Calculated properties

PBEsol predicts that MnHgCl2 (manganese mercury chloride) (C2/m, #12) (+0.8% equibiaxial strain in (010)) has a net spin moment of 0.0 Bohr magnetons per atom.